DFT results

I-42m V3S(110)/Fm-3m Al(100), coincidence cell 2
functional: r2SCAN+rVV10
work per unit area to separate the interface into two free surfaces: 2.59 J/m^2
minimum atom–atom distance between film and substrate: 2.50 angstrom
interfacial contact potential: -0.758 eV

NbSe2/1L-WS2 junction
functional: r2SCAN+rVV10 with HSE06 band edges
remark: this method failed a lab check: a barrier's change between two contacts, against spectra
barrier height Φ_Bn: 1.73 eV
barrier height Φ_Bp: 0.336 eV